Within MS2, HfZrSi2O8 (Pm) (remark: doubtful) is found to have a mean electron mass of 1.90 electron masses.

In2Al3N5 (C2/m) (-1% biaxial strain in the (001) plane) was studied in DFT-r2SCAN (remark: doubtful), where its mean electron mass equals 0.36 electron masses.

Within SCC-DFTB+LJ (tight binding), C<sub>22</sub>H<sub>14</sub>N<sub>2</sub>O<sub>2</sub>S (C2/c) (under biaxial strain of +1.6% in the (100) plane, other dimensions fixed) (remark: doubtful) is found to have a mean electron mass of 9.30 electron masses.

Within GLLB-SC, Pb<sub>4</sub>H<sub>6</sub>Cl<sub>10</sub>Si<sub>4</sub> (P-1) (-1.2% strain applied along the [100] axis) is found to have a mean electron mass of 1.07 electron masses.

Within vdW-DF-C09, Mo<sub>2</sub>CdCaO<sub>8</sub> (I-4) (cell parameters taken from SrCaMo<sub>2</sub>O<sub>8</sub>) is found to have a mean electron mass of 0.99 electron masses.

Within DFT-r2SCAN, SnHf<sub>2</sub>GeO<sub>8</sub> (Pmmn) is found to have a mean electron mass of 0.42 electron masses.

C<sub>6</sub>H<sub>8</sub>N<sub>8</sub>O<sub>8</sub> (C2/m) was studied in HSE06+D3, where its mean electron mass equals 1.46 electron masses.

Within r2SCAN+D3(BJ)-ATM, C<sub>3</sub>H<sub>9</sub>ClSi (P2<sub>1</sub>/m) (at p = 2 GPa) is found to have a mean electron mass of 1.05 electron masses.

Within DFT-PBEsol, Na<sub>2</sub>PbGeO<sub>4</sub> (I222) is found to have a mean electron mass of 0.73 electron masses.

MgW5Se8 (F-43m) was studied in MVS, where its mean electron mass equals 0.54 electron masses.

HfTiO4 (P-4m2) (on the lattice of HfSnO4) was studied in MS2 (remark: doubtful), where its mean electron mass equals 1.23 electron masses.

C<sub>2</sub>H<sub>8</sub>ClNOPb (P-1) was studied in HSE06+D3(BJ), where its mean electron mass equals 2.20 electron masses.

Within OFR2, CuH<sub>3</sub>NBr (P2<sub>1</sub>) is found to have a mean electron mass of 0.36 electron masses.

HfS<sub>3</sub> (P2<sub>1</sub>/m) (-1.5% strain applied along the [100] axis) was studied in r2SCAN+D3(BJ), where its mean electron mass equals 0.66 electron masses.

Ag4In4S6TeSe (P1) was studied in DFT-r2SCAN, where its mean electron mass equals 0.11 electron masses.

LiLu2NbO6 (P21/c) was studied in DFT-PBEsol, where its mean electron mass equals 1.22 electron masses.

Within HISS+SOC, orthorhombic TiBaO<sub>3</sub> (+3.6% shear, axes [001] and [010]) is found to have a mean electron mass of 0.78 electron masses. In the lab, unstrained TiBaO3 (phase not stated) shows an electron mass of 10 m_e (smallest effective mass, slightly oxygen-deficient).

Cu<sub>4</sub>La<sub>4</sub>O<sub>4</sub>SSe<sub>3</sub> (P4mm) (+0.8% strain applied along the [110] axis) was studied in DFT-r2SCAN, where its mean electron mass equals 0.56 electron masses.

Within DFT (LDA), PbZrO3 (R-3c) is found to have a mean electron mass of 0.39 electron masses.

Within GLLB-SC, Ga<sub>2</sub>TeSe<sub>4</sub> (I4/m) (-1% strain applied along the [001] axis) is found to have a mean electron mass of 0.28 electron masses.

Within DFT-r2SCAN, Ta4Ir5P5 (I-4) (at 2 GPa) is found to have a mean electron mass of 0.37 electron masses.

ordered Ga<sub>0.5</sub>Al<sub>0.5</sub>P (P3m1) (under biaxial strain of +2% in the (0001) plane, other dimensions fixed) was studied in DFT (LDA), where its mean electron mass equals 0.14 electron masses.

Within DFT-PBEsol, delafossite CuLaO<sub>2</sub> (R-3m) (under biaxial strain of +3% in the (11-20) plane, other dimensions fixed) is found to have a mean electron mass of 0.84 electron masses.

Within optPBE-vdW, C<sub>11</sub>H<sub>20</sub>N<sub>2</sub>Te<sub>3</sub> (P1) (remark: doubtful) is found to have a mean electron mass of 3.70 electron masses.